Simulation summary

Zr3Pt3Al2 [P63/mcm] / r2SCAN meta-GGA / volume 18 A^3/atom
Na2RuNbO6 [No. 12] / r2SCAN meta-GGA / volume 11 A^3/atom